Simulation summary

Formula  Symmetry  Case  Functional  Remark  Electron effective mass [m_e]
CrS2  R3m  two-dimensional crystal, layer count 2  r²SCAN+D3(BJ)  -  0.83
Sr2GeO4  Fddd  -  r2SCAN  -  0.40
Bi3Ga2AlCs3H3  R3  -  HISS+SOC  doubtful: the gap is so narrow that the bands may be inverted  0.03
P2S3  Pmn21  two-dimensional crystal, layer count 4  r²SCAN+D3(BJ)  -  1.21
WMnGa2O8  Cmmm  -  PBEsol  -  0.52
MgRb2HF3  Immm  -  MS0  -  0.76
Ca4H3F5  Pm  -  SCAN  -  1.36
Al2AsN  Cm  -  TPSS  -  0.19
ordered Al1.5Ga0.5SeSTe  P1  -  r2SCAN  -  0.40
ordered CdSe0.25Te0.75  Amm2  -  EV93  -  0.11
ScPoBr  Pmmn  -  r²SCAN+D3(BJ)  -  0.98
SbSeO  C2  sheet, 3 layers  rVV10  -  0.47
ZnTa2O6  Imm2  -  PBEsol  doubtful  0.79
La3BiIn4O12  Pm  -  r²SCAN-L  -  1.12
CaF2  Fm-3m  -  HLE16  -  3.29
ZnCd4S5  I-4  -  LDA  -  0.11
HfCu2S3  P21/m  -  PBEsol  doubtful  0.88
LiCd2GaS4  I-42m  -  r2SCAN  -  0.23
Al3PAs2  P63mc  -  PBEsol  -  0.38
Sc5CuSe8  F-43m  -  PBEsol  -  0.52
MgCa2Se3  Immm  -  r²SCAN+D3(BJ)-ATM  doubtful  0.41
Ga6P5Sb  Cm  -  mBEEF  doubtful  0.28
In3YLa2SeS5  Cm  -  PBEsol  -  0.78
Sn2MgCaP4O16  C2/m  -  r2SCAN  -  0.60